Simulation summary

- rhombohedral Li3LuF6 (R3, rhombohedral): DFT (r2SCAN) volume 11 A^3/atom